DFT results

Compound, Symmetry, Case, Theory, Remark, Result
NaBSiS4, I-4, -, PET-OMAD-S (machine-learned potential), -, frequency of the lowest Γ-point optical mode (negative values denote imaginary frequencies) 84.35 cm^-1
Zn₃MgHg₂S₄Se₂, Pm, -, DFT-r2SCAN, -, ΔH_f -0.78 eV atom⁻¹
yttrium palladium silicide (YPd₅Si), P4/mmm, -, DFT-PBEsol, -, ΔH_f -0.84 eV atom⁻¹
vanadium telluride (VTe₂), P6̄m2, at the lattice parameters of MoTe₂, DFT-HSE06, -, largest local spin magnetic moment μ_spin 1.447 μ_B
CuSrTeF, P4/nmm, -2.4% strain applied along the [100] axis, DFT (LDA), -, computed band gap E_g 1.33 eV
intermetallic CrSn₄, Im3̄m, at the lattice parameters of CrAl₄, DFT-PBEsol, without LO-TO splitting, highest optical phonon frequency at Γ 428 cm^-1
sodium silver gallium oxide (NaAgGa₂O₄), R3̄m, 2:2 superlattice, DFT-PBEsol, -, ΔH_f -1.47 eV atom⁻¹
cesium rubidium sodium selenide (CsRbNa₂Se₂), P4mm, -, PET-MAD-S 1.6 (machine-learned potential), without LO-TO splitting, highest optical phonon frequency at Γ 199 cm^-1
Ti4RuIrSi4, C2/m, -, LAK, doubtful: it includes the strain energy of another functional's geometry, ΔH_f -0.79 eV atom⁻¹
intermetallic Ba₃Sr, P6̄m2, -, SevenNet-0 (machine-learned potential), -, ΔH_f -0.04 eV atom⁻¹
calcium tin sulfide (Ca₂SnS₃), Immm, -, DFT-HSE06, doubtful: the cell's symmetry or starting geometry may have kept it from a lower structure, harmonic average of the effective mass of holes over crystal directions 0.291 m_0
potassium zinc sulfide (K₂ZnS₂), Ibam, -, PET-OMAD-S (machine-learned potential), without LO-TO splitting, highest optical phonon frequency at Γ 302 cm^-1
lithium rubidium mercury telluride (LiRbHgTe), F4̄3m, -, WC, -, cell volume per atom 30.4 A^3/atom
magnesium lanthanum arsenide (Mg₂LaAs₂), P3̄m1, -, DFT-PBEsol, -, bulk modulus B_0 66 GPa
intermetallic LiIrNiGa, Imm2, -, DFT-HSE06, -, cell volume per atom 12.1 A^3/atom
CaCo2Ge2, I4/mmm, -, DFT-r2SCAN, -, electronic density of states near the Fermi level (within about 0.2 eV) 0.366 states/eV per atom; orientationally averaged unscreened plasma frequency 3.806 eV; in-plane Drude plasma frequency 3.363 eV; ω_p ∥ c 4.565 eV; ρ_0λ averaged over transport directions 18.23 10⁻¹⁶ Ω m²; (ρλ)_ab 21.40 10⁻¹⁶ Ω m²